First-principles data

| Compound | Symmetry | Case | Theory | Remark | Principal ¹⁷⁷Hf hyperfine value (smallest in size) [MHz] | Principal ¹⁷⁷Hf hyperfine value (middle in size) [MHz] | Principal ¹⁷⁷Hf hyperfine value (largest in size) [MHz] |
|---|---|---|---|---|---|---|---|
| monoclinic HfO2 | P21/c | Mo on Hf's site, charge -1, spin 3/2, about C1 symmetry, nucleus: Hf with 7 O at 2.03 to 2.24 Å, 3.35 Å from the atom with the most spin | HSE | hardly checked against measurements for such a metal; the isotropic part lacks core polarization | 4.41 | 4.81 | 5.19 |